| Crystal | Symmetry | Theory | Density of states within about 0.4 eV of the Fermi level [states/eV per atom] |
|---|---|---|---|
| YbRh2Si2 | I4/mmm | DFT-PBEsol | 2.375 |